Calculated properties

formula & case & method & remark & result \\
\hline
clean ($\bar{1}$11)-oriented monoclinic HfO$_2$ surface & surface Hf atom (bonded to 6 O, and to Cl of the adsorbate; 0.9 Å below the adsorbate-free surface's top heavy atom) beside the adsorbed product of the step MoO2Cl2 → MoO2Cl* + Cl*, adsorbate coverage of 0.76 per nm² & r²SCAN on r²SCAN+rVV10 geometries & the product may have lower forms & Hf Bader charge (ground state) 2.65 e; atoms-in-molecules (AIM) charge on Hf with the core vacancy present and its charge counted 2.77 e \\
Si(111), with one F on each top Si atom & Hf atom (in Cl3Hf; bonded to 3 Cl, and to 2 F of the surface) of reacted HfCl4 (split into Cl3FHf (with F from the slab, on F) and Cl (on Si)), coverage 0.87 per nm² & r²SCAN on r²SCAN+rVV10 geometries & an idealized termination; other products may be lower & Hf Bader charge (ground state) 2.44 e; atoms-in-molecules (AIM) charge on Hf with the core vacancy present and its charge counted 2.49 e; Bader electron gain ΔN of the adsorbate in response to core ionization (overestimates the transferred charge) 0.23 \\